Within HSE06, a near-interface V_N in a pseudomorphic Al$_{0.25}$Ga$_{0.75}$N/GaN(0001) heterostructure (d = 3.5 Å into Al$_{0.25}$Ga$_{0.75}$N from interface 1, (0001) Ga-face of GaN abutting Al$_{0.25}$Ga$_{0.75}$N, NN: 1 Al + 3 Ga) (remark: one site in one model; this method missed its lab check) is found to have a Fermi-contact term A$_{iso}$ for Ga-69, atom of highest spin density, q = +2 of 85.5 MHz.